Simulation summary

transition-state theory on HSE06-D3(BJ)//r2SCAN+rVV10 with a ωB97M-V cluster correction gives the etch step Cl2(g) → Cl (on its neighbour Ge) + Cl (on the site's own Ge), with the surface's Ge-Ge (the named bond) parted (the first reaction of Cl2 near the Ge-Ge back bond of (*Ge)2GeCl2; once the site has reacted with 1 Cl2) on Ge(100) 2×1 with both atoms of every dimer bearing one Cl (in-plane supercell area: 1.28 nm2) (remark: r2SCAN+rVV10 missed its lab check on barriers; another bond may react more easily; includes the strain of a crowded layer) a log10 of the reaction rate per free site (s⁻¹) from the gas at 1 Torr and 25 °C of -9.0, a log10 of the reaction rate per free site (s⁻¹) from the gas at 1 Torr and 250 °C of -4.0, a log10 of the reaction rate per free site (s⁻¹) from the gas at 1 Torr and 600 °C of -1.2, a log10 of the surface reaction rate constant in s⁻¹ at 25 °C, from the adsorbed state of -3.0 and a log10 of the surface reaction rate constant in s⁻¹ at 250 °C, from the adsorbed state of 3.3.
transition-state theory on r2SCAN+rVV10 predicts that the etch step (*N)2HfF2 + H2O(g) → (*N)HfF2(OH) + *NH (H2O breaking the Hf-N back bond; once the site has reacted with 1 HF; Hf in place of the reacting Si atom; the site also has a dative bond to *NH; the site also has a dative bond to *NH2) on β-Si₃N₄(0001) with surface group densities of 6.0 nm⁻² for NH₂ and 6.0 nm⁻² for NH (lateral cell size: 1.50 nm²) (remark: this method missed its lab check on barriers; a higher saddle may lie on the way) has a log10 of the reaction rate per free site in s⁻¹ from the gas phase at 1 Torr and 250 °C of -3.8, a log10 of the reaction rate per free site in s⁻¹ from the gas phase at 1 Torr and 600 °C of -1.6, a log10 k (k in s⁻¹, reaction from the adsorbed state, 25 °C) of -7.7, a log10 k (k in s⁻¹, reaction from the adsorbed state, 250 °C) of 0.5 and a log10 k (k in s⁻¹, reaction from the adsorbed state, 600 °C) of 4.9.
transition-state theory on RPBE//r2SCAN+rVV10 gives the etch step (*O)2Si(OH)2 + H3PO4(g) → (*O)Si(OH)2(OPO(OH)2) + *OH (H3PO4 breaking the Si-O back bond) on α-quartz SiO2(0001) with 9.7 geminal silanols per nm² (1.44 nm² cell) (remark: r2SCAN+rVV10 missed its lab check on barriers) a log10 of the reaction rate per free site in s⁻¹ from the gas phase at 1 Torr and 250 °C of -20.8, a log10 of the reaction rate per free site in s⁻¹ from the gas phase at 1 Torr and 600 °C of -12.8, a log10 k (k in s⁻¹, reaction from the adsorbed state, 25 °C) of -28.6, a log10 k (k in s⁻¹, reaction from the adsorbed state, 250 °C) of -11.5 and a log10 k (k in s⁻¹, reaction from the adsorbed state, 600 °C) of -2.4.
transition-state theory on HSE06-D3(BJ)//r2SCAN+rVV10 predicts that the reaction SiH3CH3(g) → SiH3* + CH3* (dissociative adsorption) at two neighbouring atoms of a step's edge (bare Si and bare Si) on otherwise H-covered Si(001)-2×1 with unrebonded SB steps (4.73 nm² cell) (remark: r2SCAN+rVV10 missed its lab check on barriers; a spin crossing wasn't calculated) has a log10 of the reaction rate per free site in s⁻¹ from the gas at 1 Torr and 400 °C of -3.5, a log10 of the reaction rate per free site in s⁻¹ from the gas at 1 Torr and 600 °C of -2.2, a log10 of the reaction rate per free site in s⁻¹ from the gas at 1 Torr and 800 °C of -1.4, a log10 of the reaction rate per free site in s⁻¹ from the gas at 1 Torr and 1000 °C of -0.8, a log10 of the surface reaction rate constant in s⁻¹, starting from the adsorbed state, at 400 °C of 3.5 and a log10 of the surface reaction rate constant in s⁻¹, starting from the adsorbed state, at 600 °C of 5.2.
transition-state theory on HSE06-D3(BJ)//r2SCAN+rVV10 predicts that the etch step CF3I(g) → CF3 (on 1 Hf and 1 O) + I (on 1 Hf) (CF3I breaking its C-I bond) on bare amorphous HfO2 (1.19 nm² cell) (remark: not checked against measurements; one patch of a glass that a learned potential made) has a log10 of the reaction rate per free site (s⁻¹) from the gas at 1 Torr and 250 °C of -9.2, a log10 of the reaction rate per free site (s⁻¹) from the gas at 1 Torr and 600 °C of -4.9, a log10 of the surface reaction rate constant in s⁻¹ at 25 °C, from the adsorbed state of -21.4, a log10 of the surface reaction rate constant in s⁻¹ at 250 °C, from the adsorbed state of -6.8 and a log10 of the surface reaction rate constant in s⁻¹ at 600 °C, from the adsorbed state of 0.9.
transition-state theory on RPBE//r2SCAN+rVV10 gives the etch step SF6(g) → 3 F (each on 1 Pt) + SF3 (near the surface, with no covalent bond to it), where the SF3 is held as a cation (SF6 breaking its S-F bond) on bare Pt(111) (1.07 nm² cell) (remark: not checked against measurements; a structure isn't fully relaxed; its electronic state is in doubt) a log10 of the reaction rate per free site (s⁻¹) from the gas at 1 Torr and 25 °C of -17.9, a log10 of the reaction rate per free site (s⁻¹) from the gas at 1 Torr and 250 °C of -8.1 and a log10 of the reaction rate per free site (s⁻¹) from the gas at 1 Torr and 600 °C of -2.6.
transition-state theory on HSE06-D3(BJ)//r2SCAN+rVV10 predicts that the reaction O-AlMe2* + H2O → O-AlMe(OH)* + CH4 (co-reactant's ligand exchange; following O-H* + AlMe3 → O-AlMe2* + CH4; the grafted Al is bonded to one O and one OH of the surface) on amorphous InGaZnO₄ with 6.9 OH/nm² (1.16 nm² simulation cell) (remark: r2SCAN+rVV10 missed its lab check on barriers; one patch of a glass that a learned potential made; other bonds change too; the barrier may be largely the molecule's release from another site) has a log10 of the reaction rate per free site in s⁻¹ from the gas at 1 Torr and 100 °C of -0.6, a log10 of the reaction rate per free site in s⁻¹ from the gas at 1 Torr and 200 °C of -0.2, a log10 of the reaction rate per free site in s⁻¹ from the gas at 1 Torr and 300 °C of 0.0, a log10 of the reaction rate per free site in s⁻¹ from the gas at 1 Torr and 400 °C of 0.2, a log10 of the surface reaction rate constant in s⁻¹, starting from the adsorbed state, at 100 °C of 1.4 and a log10 of the surface reaction rate constant in s⁻¹, starting from the adsorbed state, at 200 °C of 3.7.
transition-state theory on ωB97M-V//r2SCAN+rVV10 gives the ligand transfer F* + AlCl(CH3)2 → Cl* + AlF(CH3)2, which hands Cl to a top Al atom (originally bonded to 3 O and 3 F; already with 2 Cl in place of as many F) on fluorinated (0001)-oriented alpha-phase Al₂O₃, fluorine areal density 15.3×10¹⁴ cm⁻² (in-plane supercell area: 1.37 nm2) (remark: r2SCAN+rVV10 missed its lab check on barriers; a lower path may exist; a surface atom is also pulled from its site; the products lie above the transition state) a log10 of the reaction rate per free site (s⁻¹) from the gas at 1 Torr and 150 °C of -13.7, a log10 of the reaction rate per free site (s⁻¹) from the gas at 1 Torr and 250 °C of -11.1, a log10 of the reaction rate per free site (s⁻¹) from the gas at 1 Torr and 350 °C of -9.3, a log10 of the surface reaction rate constant in s⁻¹ at 150 °C, from the adsorbed state of -5.9, a log10 of the surface reaction rate constant in s⁻¹ at 250 °C, from the adsorbed state of -2.5 and a log10 of the surface reaction rate constant in s⁻¹ at 350 °C, from the adsorbed state of -0.2.
transition-state theory on rev-vdW-DF2//r2SCAN+rVV10 gives the ligand transfer F* + HI → I* + HF, which hands I to a top Zr atom (originally bonded to 5 F and 3 O) on fluorinated m-ZrO₂(1̄11), F areal density 18.0 × 10¹⁴ cm⁻² (in-plane supercell area: 1.33 nm2) (remark: r2SCAN+rVV10 missed its lab check on barriers; a lower path may exist; the starting site has a lower form; the surface is metastable, as it has a lower form) a log10 of the reaction rate per free site (s⁻¹) from the gas at 1 Torr and 150 °C of -7.7, a log10 of the reaction rate per free site (s⁻¹) from the gas at 1 Torr and 250 °C of -5.7, a log10 of the reaction rate per free site (s⁻¹) from the gas at 1 Torr and 350 °C of -4.4, a log10 of the surface reaction rate constant in s⁻¹ at 150 °C, from the adsorbed state of -0.7, a log10 of the surface reaction rate constant in s⁻¹ at 250 °C, from the adsorbed state of 1.7 and a log10 of the surface reaction rate constant in s⁻¹ at 350 °C, from the adsorbed state of 3.4.
transition-state theory on rev-vdW-DF2//r2SCAN+rVV10 predicts that the reaction SiCl3CH3(g) → SiCl2CH3* + Cl* (dissociative adsorption; SiCl2CH3 goes to the C atom and Cl to the Si atom) at an atom of a step's edge and the lower terrace's nearest (bare C and bare Si) on 4H-SiC(0001) with bilayer-height steps and H termination away from the reaction site (2.62 nm² simulation cell) (remark: r2SCAN+rVV10 missed its lab check on barriers) has a log10 of the reaction rate per free site in s⁻¹ from the gas at 1 Torr and 1100 °C of 1.9, a log10 of the reaction rate per free site in s⁻¹ from the gas at 1 Torr and 1350 °C of 1.8, a log10 of the reaction rate per free site in s⁻¹ from the gas at 1 Torr and 1600 °C of 1.7, a log10 of the surface reaction rate constant in s⁻¹, starting from the adsorbed state, at 1100 °C of 11.5, a log10 of the surface reaction rate constant in s⁻¹, starting from the adsorbed state, at 1350 °C of 11.6 and a log10 of the surface reaction rate constant in s⁻¹, starting from the adsorbed state, at 1600 °C of 11.6.
transition-state theory on HSE06-D3(BJ)//r2SCAN+rVV10 gives the reaction SiH3CH3(g) → SiH3* + CH3* (dissociative adsorption) at the two atoms of one dimer (bare Ge and bare Ge) on otherwise hydrogen-terminated Si(001) 2x1 surface (2.36 nm² simulation cell) (remark: r2SCAN+rVV10 missed its lab check on barriers) a log10 of the reaction rate per free site in s⁻¹ from the gas at 1 Torr and 400 °C of -5.4, a log10 of the reaction rate per free site in s⁻¹ from the gas at 1 Torr and 600 °C of -3.7, a log10 of the reaction rate per free site in s⁻¹ from the gas at 1 Torr and 800 °C of -2.6, a log10 of the reaction rate per free site in s⁻¹ from the gas at 1 Torr and 1000 °C of -1.7, a log10 of the surface reaction rate constant in s⁻¹, starting from the adsorbed state, at 400 °C of 1.1 and a log10 of the surface reaction rate constant in s⁻¹, starting from the adsorbed state, at 600 °C of 3.7.
transition-state theory on rev-vdW-DF2//r2SCAN+rVV10 predicts that the ligand transfer F* + SiCl2(CH3)2 → Cl* + SiFCl(CH3)2, which hands Cl to a top Zn atom (originally bonded to 4 F and 1 O) on fluorinated wurtzite ZnO(10-10), with 11.9 F per nm² (1.34 nm² cell) (remark: r2SCAN+rVV10 missed its lab check on barriers; a higher saddle may lie on the way; the surface is metastable, as it has a lower form) has a log10 of the reaction rate per free site (s⁻¹) from the gas at 1 Torr and 150 °C of -1.4, a log10 of the reaction rate per free site (s⁻¹) from the gas at 1 Torr and 250 °C of -1.1, a log10 of the reaction rate per free site (s⁻¹) from the gas at 1 Torr and 350 °C of -0.8, a log10 of the surface reaction rate constant in s⁻¹ at 150 °C, from the adsorbed state of 5.4, a log10 of the surface reaction rate constant in s⁻¹ at 250 °C, from the adsorbed state of 6.6 and a log10 of the surface reaction rate constant in s⁻¹ at 350 °C, from the adsorbed state of 7.5.